Computed values

When BeCd3Te3S (R3m, No. 160) is calculated with DFT (r2SCAN), the volume per atom is 29 Å3/atom.